Computed values

According to DD-PBE0 on HSE06 geometries, an oxygen monovacancy complexed with nitrogen substituting for oxygen (V_O–N_O) in cubic Y2O3 (charge 0, spin 1/2, about C1 symmetry, nucleus: Y with 5 O at 2.18 to 2.27 Å, 4.21 Å from the atom with the most spin) (remark: hardly checked against measurements for such a metal; the orbital term is left out, and may be large; the isotropic part lacks core polarization) has an A_iso(⁸⁹Y) of -54.8 MHz and a ⁸⁹Y dipolar hyperfine coupling constant T (A∥ = A_iso + 2T) of -5.90 MHz.